r2SCAN meta-GGA predicts that interstitial F at the Σ5(210)[001] STGB in CsCl-type RuAl (boundary loaded with 0.84 solute atoms per nm²) (remark: not checked against measurements) has a minimum E_seg with respect to an equivalent bulk RuAl site (negative if bound) of -1.75 eV.